Computed values

| Formula | Symmetry | Case | Method | Remark | Result |
|---|---|---|---|---|---|
| GaO (gallium monoxide) | Immm | (010) facet, 7.9 Å slab | HSE06 hybrid DFT | - | nearest-neighbor distance averaged over all atoms 1.921 angstrom; z_max − z_min of the slab's atomic positions 5.944 angstrom; shortest interatomic distance d_min 1.895 angstrom |
| UAs (uranium arsenide) | Pm-3m | neutral arsenic vacancy (V_As), periodic cell with 32 atoms | r2SCAN meta-GGA | - | density of states within about 0.4 eV of the Fermi energy 1.078 states/eV per atom; spin polarisation near the Fermi level 90.96 %; total magnetic moment per cell 50.7 μ_B; maximum local spin moment 2.717 μ_B |
| Mg3La3PdIn2(10-10) surface | P-62m | 19.8 Å slab | GGA-PBEsol | - | E_surf 1.06 J m-2 |
| CaSc2Pd2 | P4/mbm | neutral hydrogen interstitial (H_i), 30-atom supercell, elemental reference states | r²SCAN+SOC | doubtful: it includes the strain energy of another functional's geometry | defect formation enthalpy ΔHf -0.71 eV |
| TiRuRhZn(110) surface | P4mm | 6.5 Å slab | DFT-LDA | - | density of states within about 0.2 eV of the Fermi energy 0.766 states/eV per atom |
| Nb4O5 | P42/nmc | N substituting for O (site 1 of 2), 10% N | DFT-LDA | - | density of states within about 0.4 eV of the Fermi energy 0.351 states/eV per atom |
| Ba3SiO5 (tribarium silicate) | P-43m | - | HSE06+BSE | - | reflectance at 589 nm 10.35 %; n at 589 nm 1.949 |
| Co2AuCu3Sn6(11-20) surface | P312 | 7.0 Å slab | DFT-LDA | - | density of states within about 0.2 eV of the Fermi energy 0.518 states/eV per atom |
| Rb3ScBr6 | R-3 | Se substituting for Br, 1 in 18 | GGA-PBEsol | - | total magnetic moment per cell 1 μ_B; maximum local spin moment 0.427 μ_B |
| Cs2ScAgF6(110) surface | Fm-3m | 9.5 Å slab | r²SCAN+rVV10 | - | calculated minimum direct band gap 3.097 eV |
| CuInHfSe4 | Imma | zinc at the copper position (Zn_Cu), 1 out of 4 | GGA-PBEsol | - | substitutional energy -0.49 eV |
| RhPt4 | - | slab cut parallel to the (110) plane, approx. thickness: 9 Å, orientation: {210} (parent cubic basis), substitution: Co for outermost Pt | PBEsol+SOC | - | WF 4.78 eV |